At the r2SCAN level, InGaS2 (P4/mmm) shows a crystallographic density Dx of 5.096 g/cm^3, a mean nearest-neighbour (NN) spacing of 2.715 Å, an a of 3.863 Å, a cell length c of 5.431 Å and an average S-site bond length (6 nearest neighbors) of 2.726 Å.
According to PBEsol, C2SiTa3 (P6_3/mmc, #194) has a crystallographic density Dx of 13.04 g/cm^3, a mean nearest-neighbour (NN) spacing of 2.267 Å, an a of 3.127 Å, a cell length c of 17.89 Å and an average distance from the Ta site to its first coordination shell of 2.200 Å.
At the PBEsol level, AgF6K2W (Fm-3m, #225) shows a crystallographic density Dx of 4.623 g/cm^3, a mean nearest-neighbour (NN) spacing of 2.285 Å, an a of 8.859 Å and an average F-site bond length (2 nearest neighbors) of 2.215 Å.
At the PBE level, LaLu2O6Y (Pm, #6) shows a crystallographic density Dx of 7.879 g/cm^3, a mean nearest-neighbour (NN) spacing of 2.253 Å, an a of 5.926 Å, a b-axis lattice constant of 3.663 Å, a cell length c of 6.543 Å and a conventional unit-cell parameter β of 91.05 deg.
According to PBE, wurtzite AlN (P63mc) has a crystallographic density Dx of 3.179 g/cm^3, a mean nearest-neighbour (NN) spacing of 1.906 Å, an a of 3.136 Å, a cell length c of 5.028 Å and an average N-site bond length (4 nearest neighbors) of 1.909 Å. Experimentally, it has a density of 3.23 g/cm³ (298 K) and a = 3.11, c = 4.965 Å (cph).
According to PBE, Si2Sn (P3m1, #156) has a crystallographic density Dx of 3.866 g/cm^3, a mean nearest-neighbour (NN) spacing of 2.476 Å, an a of 4.099 Å, a cell length c of 20.65 Å and an average Sn-site bond length (4 nearest neighbors) of 2.670 Å.
According to PBEsol, GaNW3 (Pm-3m, #221) has a crystallographic density Dx of 15.53 g/cm^3, a mean nearest-neighbour (NN) spacing of 2.209 Å, an a of 4.081 Å and an average W-site bond length (2 nearest neighbors) of 2.040 Å.
At the r2SCAN level, HfN4Ti2Zr (Cmme, #67) shows a crystallographic density Dx of 8.138 g/cm^3, a mean nearest-neighbour (NN) spacing of 2.176 Å, an a of 6.245 Å, a b-axis lattice constant of 8.835 Å and a cell length c of 6.235 Å.
According to PBE, HgS2 (Pa-3, #205) has a crystallographic density Dx of 6.276 g/cm^3, a mean nearest-neighbour (NN) spacing of 2.306 Å, an a of 6.543 Å and an average Hg-site bond length (6 nearest neighbors) of 2.807 Å.
At the PBEsol level, half-Heusler GdPtSb shows a crystallographic density Dx of 11.10 g/cm^3, a mean nearest-neighbour (NN) spacing of 2.845 Å, an a of 6.570 Å and an average Gd-site bond length (4 nearest neighbors) of 2.845 Å.
At the LDA level, ZrTiN2 (P4/mmm) shows a crystallographic density Dx of 6.597 g/cm^3, a mean nearest-neighbour (NN) spacing of 2.185 Å, an a of 3.103 Å, a cell length c of 4.369 Å and an average Zr-site bond length (6 nearest neighbors) of 2.191 Å.
At the PBEsol level, Au2PbSn2Zn (R3m, #160) shows a crystallographic density Dx of 10.56 g/cm^3, a mean nearest-neighbour (NN) spacing of 2.760 Å, an a of 4.524 Å, a cell length c of 24.07 Å and an average Zn-site bond length (4 nearest neighbors) of 2.741 Å.